Simulation summary

formula & space group & case & experiment & theory & remark & result \\
\hline
Ta4ZrVN6 & P-6 & - & - & rMS-RPBEl & - & DOS near E$_{F}$ (about ±0.4 eV) 0.167 states/eV per atom \\
Al1 Co2 Ge2 & P$\bar{3}$m1, No. 164 & +2% equibiaxial strain in (0001) & - & r2SCAN & - & DOS near E$_{F}$ (about ±0.2 eV) 0.369 states/eV per atom; strain energy per atom 8.075 meV per atom; average in-plane stress (σ$_{xx}$ + σ$_{yy}$)/2 (tensile > 0) 4.846 GPa \\
N2O & Pnma & at 2 GPa & - & r2SCAN & - & theoretical electronic band gap 6.3 eV \\
Co4 Pt5 & I4/mmm, No. 139 & - & - & r2SCAN & without LO-TO splitting & highest-frequency Γ mode without LO–TO splitting 222 cm-1 \\
Rb2CdF4 & I4/mmm & - & - & vdW-DF2 & without LO-TO splitting & highest-frequency Γ mode without LO–TO splitting 413 cm-1 \\
cubic CeO$_{2}$ & - & -1.5% [001] uniaxial strain & unstrained CeO2 (Fm-3m): refractive index 2.42 (at 589 nm) & HSE06+BSE & doubtful & binding energy E$_{b}$ of the lowest-energy direct exciton 0.424 eV; E$_{X}$ (lowest bright state) 3.243 eV; real part of the complex refractive index at 589 nm with excitonic effects 2.725 \\
ordered Cd$_{0.125}$Hg$_{0.375}$Zn$_{0.5}$S & P3m1, No. 156 & - & - & PBEsol & - & average volume per atom 22 A^3/atom \\
Al1 As1 & - & -1.5% [110] uniaxial strain & unstrained Al1 As1 (zincblende, F-43m): refractive index 3.2 (298 K) & HSE06+BSE & - & real part of the complex refractive index at 589 nm with excitonic effects 3.416 \\
ordered Cs$_{0.75}$K$_{0.25}$HS & R3m, No. 160 & - & - & r2SCAN & - & average volume per atom 30 A^3/atom \\
A-type Y2O3 & P-3m1 & +1.6% biaxial strain in the (0001) plane & unstrained Y2O3 (Ia-3): band gap 5.6 eV (approximate) & HSE06 & - & theoretical direct gap E$_{g}$,dir 5.988 eV \\
In1 S4 Sb1 & P2/m, No. 10 & - & - & LDA & doubtful: the gap is so narrow that the bands may be inverted & harmonic average of the effective mass of holes over crystal directions 0.743 m₀ \\
ordered TlGaS$_{1.5}$Te$_{0.5}$ & P3m1, No. 156 & - & - & LDA & - & average volume per atom 26 A^3/atom \\
ordered Mg$_{0.2}$Cd$_{0.8}$Se$_{0.4}$Te$_{0.6}$ & R3m, No. 160 & - & - & PET-OMat-S (machine-learned potential) & - & VRH shear modulus G 13.43 GPa; Young's modulus (Voigt–Reuss–Hill average) 36.00 GPa; elastic stiffness c11 59.13 GPa; elastic stiffness c12 28.30 GPa; elastic stiffness c13 24.76 GPa; elastic stiffness c33 64.08 GPa \\
Li2 Sb1 Se2 Te2 Y1 & P2/m, No. 10 & - & - & PET-OMAD-S (machine-learned potential) & - & bulk modulus 35 GPa \\
B1 Mg3 N3 & P6$_{3}$/m, No. 176 & - & - & PBEsol & - & static dielectric constant κ 13 \\
C1 Ga1 Hf1 Ta1 & P$\bar{3}$m1, No. 164 & - & - & MS1 & doubtful: it includes the strain energy of another functional's geometry & formation energy from the elements -0.6 eV per atom \\
Al1 Ca1 Ni3 Zn1 & P2/m, No. 10 & - & - & PBEsol+SOC & - & DOS near E$_{F}$ (about ±0.2 eV) 0.563 states/eV per atom \\
ScNi4In & F-43m & - & - & HSE06 & - & DOS near E$_{F}$ (about ±0.2 eV) 0.519 states/eV per atom \\
Fr2CuAgO4 & Amm2 & +3% uniaxial strain along [100] & - & r2SCAN & without LO-TO splitting & highest-frequency Γ mode without LO–TO splitting 616 cm-1 \\
NaBi2TaO6 & R3 & +3% biaxial strain in the (10-10) plane & - & PBEsol & - & average volume per atom 15 A^3/atom \\
Ag2 Cu2 Mg1 Sc1 & Imm2, No. 44 & - & - & r2SCAN+D3(BJ)-ATM+SOC & - & average volume per atom 17 A^3/atom \\
ordered Sn$_{0.1}$Ge$_{0.3}$Si$_{0.6}$ & I$\bar{4}$m2, No. 119 & -1% [110] uniaxial strain & - & r2SCAN & - & theoretical direct gap E$_{g}$,dir 0.452 eV \\
ordered Mg$_{0.75}$Zn$_{0.25}$O & Pm$\bar{3}$m, No. 221 & -1.5% [111] uniaxial strain & - & r2SCAN & - & average volume per atom 9 A^3/atom \\
Pb1 S1 Se2 Te1 Zn3 & Cm, No. 8 & - & - & PET-MAD-S 1.6 (machine-learned potential) & - & min. optical phonon freq. at Γ (imag. as negative) 55.16 cm-1 \\